First-principles data

DFT-r2SCAN run on α-gallium oxide hydroxide [Pnma, #62] finished: electrons per atom (filled shells, H 1s) = 0.3, band centre from the valence band top (filled shells, H 1s) = -5.81 eV
r2SCAN+rVV10 run on lanthanum monoxide [P6₃/m, #176] finished: electrons per atom (filled shells, La 5d) = 1.5, band centre from the Fermi level (filled shells, La 5d) = -3.39 eV, electrons per atom (filled shells, La 4f) = 0.2, band centre from the Fermi level (filled shells, La 4f) = -3.86 eV, electrons per atom (filled shells, O 2p) = 4.7, band centre from the Fermi level (filled shells, O 2p) = -5.03 eV
DFT-r2SCAN run on AgCuHgGeS4 [I-4] finished: electrons per atom (filled shells, Ag 4d) = 9.8, band centre from the valence band top (filled shells, Ag 4d) = -3.44 eV, electrons per atom (filled shells, Cu 3d) = 9.7, band centre from the valence band top (filled shells, Cu 3d) = -1.68 eV, electrons per atom (filled shells, Hg 5d) = 10, band centre from the valence band top (filled shells, Hg 5d) = -7.12 eV
DFT-r2SCAN run on Y₆RhPd₂ [Immm, #71] finished: electrons per atom (filled shells, Y 4d) = 2.0, band centre from the Fermi level (filled shells, Y 4d) = -1.59 eV, electrons per atom (filled shells, Rh 4d) = 8.4, band centre from the Fermi level (filled shells, Rh 4d) = -2.28 eV, electrons per atom (filled shells, Pd 4d) = 9.3, band centre from the Fermi level (filled shells, Pd 4d) = -3.66 eV